Crystal  Symmetry  System  Method  Remark  ΔE_f [eV]
TaRuCoGa  F-43m  neutral Ta-on-Ga antisite, pure-element reservoirs, 32-atom supercell  MACE-MPA-0 (machine-learned potential)  -  1.27
CaAg4P2  Cmmm  neutral Ca interstitial, 35-atom cell, from the pure elements  SevenNet-l3i5 (machine-learned potential)  -  1.56
RuCo2CuAl4  P4/mmm  neutral vacant Ru site, pure-element reservoirs, 32-atom supercell  PET-OMat-S (machine-learned potential)  -  1.94
Sn7Ge9  P1  neutral vacant Sn site (site 6 of 7), 32-atom simulation cell, Sn-rich chemical potentials  GGA-PBEsol  -  1.32
ScPd2In2  P-3m1  neutral Sc-on-In antisite, pure-element reservoirs, 30-atom supercell  PET-OMat-S (machine-learned potential)  -  -0.15
Ta3Mo5  R3m  neutral Ta-on-Mo antisite (site 1 of 5), 32-atom cell, Ta-rich  r²SCAN  -  -0.54
Au4CuSn3  P-6m2  neutral Cu-on-Sn antisite (site 2 of 2), pure-element reservoirs, 32-atom supercell  r2SCAN+SOC  doubtful: it includes the strain energy of another functional's geometry  0.80
Pb7Se4Te3  Immm  neutral Te vacancy (site 1 of 2), 28-atom cell, from the pure elements  r2SCAN+SOC  doubtful: it includes the strain energy of another functional's geometry  1.94
TiPt4Ni3Si8  Pm  neutral Ni-on-Pt antisite (site 2 of 4), 32-atom cell, from the pure elements  r²SCAN  -  0.63
CoGeTe  Pbca  neutral Ge self-interstitial, pure-element reservoirs, 24-atom supercell  MACE-MPA-0 (machine-learned potential)  -  2.58
Li4Fe3CoO8  C2/m  neutral O vacancy (site 2 of 3), 32-atom cell, from the pure elements  GGA-PBEsol  doubtful: the cells may be in different spin or electronic states, so their differences needn't come from the stated change  3.33
Sn3Ge9Si2  P1  neutral Si-on-Sn antisite (site 1 of 3), pure-element reservoirs, 28-atom supercell  LDA  doubtful: it includes the strain energy of another functional's geometry  0.07
Pb3SSe2  P-1  neutral Pb self-interstitial, pure-element reservoirs, 24-atom supercell  r2SCAN+SOC  doubtful: it includes the strain energy of another functional's geometry  2.37
ZrTi5C6  C2/m  neutral vacant Ti site (site 2 of 3), pure-element reservoirs, 36-atom supercell  LDA  doubtful: it includes the strain energy of another functional's geometry  9.27
SnSi3C2Ge2  Fmm2  neutral Si self-interstitial, pure-element reservoirs, 32-atom supercell  HSE  doubtful: it includes the strain energy of another functional's geometry  1.91
MgZr9In2  P4/mmm  neutral N interstitial, 24-atom cell, from the pure elements  PET-OMat-S (machine-learned potential)  -  -3.26
PtAu8Ag6  R-3  neutral Pt-on-Au antisite (next to 5 Ag, 7 Au and 1 Pt), pure-element reservoirs, 30-atom supercell  r²SCAN  -  0.18
MgSc5Se6  C2/m  neutral Se self-interstitial, pure-element reservoirs, 36-atom supercell  optPBE-vdW  doubtful: it includes the strain energy of another functional's geometry  2.48
Hf3PtCu2Zn3  P31m  neutral Cu-on-Hf antisite, pure-element reservoirs, 27-atom supercell  r²SCAN  -  1.84
YFe3Ni2  P6/mmm  neutral Y vacancy, 36-atom cell, from the pure elements  GGA-PBEsol  -  4.73
MnFe14Zn  Cmmm  neutral Fe vacancy (site 1 of 6), 32-atom cell, from the pure elements  r²SCAN  doubtful: the cell may not be fully relaxed  1.73
NaYO2 (sodium yttrium oxide)  C2/c  neutral vacant Na site (site 2 of 2), pure-element reservoirs, 32-atom supercell  r²SCAN  doubtful: it includes the strain energy of another functional's geometry  4.37
Hf2NiCu3Ga2  P3m1  neutral Cu-on-Ga antisite (next to 6 Cu), 32-atom cell, from the pure elements  PET-OMAD-S (machine-learned potential)  -  0.96
CdSnO2  P1  neutral vacant Sn site (site 1 of 3), pure-element reservoirs, 24-atom supercell  HSE06+D3(BJ)  doubtful: it includes the strain energy of another functional's geometry  6.54
V15Rh  Pm-3m  neutral Rh-on-vanadium antisite (site 2 of 4), 32-atom simulation cell, Rh-rich chemical potentials  r2SCAN+SOC  -  -1.88
CdHg3ZnSe5  Imm2  neutral Zn-on-Hg antisite (site 1 of 3), pure-element reservoirs, 30-atom supercell  HSE  doubtful: it includes the strain energy of another functional's geometry  -1.08
Nb2W3Mo2  R-3m  neutral W vacancy (next to 1 Mo, 3 Nb and 4 W), 28-atom cell, from the pure elements  r2SCAN-L  doubtful: it includes the strain energy of another functional's geometry  3.99
La6IrO12  R-3  neutral La self-interstitial, pure-element reservoirs, 38-atom supercell  r²SCAN  doubtful: the run may have ended in a false, metastable or unconverged electronic or spin state  -3.61
SnGe2Te3  Cm  neutral vacant Te site (site 1 of 6), pure-element reservoirs, 36-atom supercell  r²SCAN  -  1.75
Pb7S5Se2  I4/mmm  neutral vacant S site (site 1 of 3), pure-element reservoirs, 28-atom supercell  r²SCAN  doubtful: it includes the strain energy of another functional's geometry  2.22
NaHgSe  C2/m  neutral Na-on-Hg antisite, pure-element reservoirs, 24-atom supercell  PET-OMat-S (machine-learned potential)  -  -0.22
GeSi3C3Sn  Pm  neutral Sn-on-Ge antisite, pure-element reservoirs, 32-atom supercell  HSE  doubtful: it includes the strain energy of another functional's geometry  1.97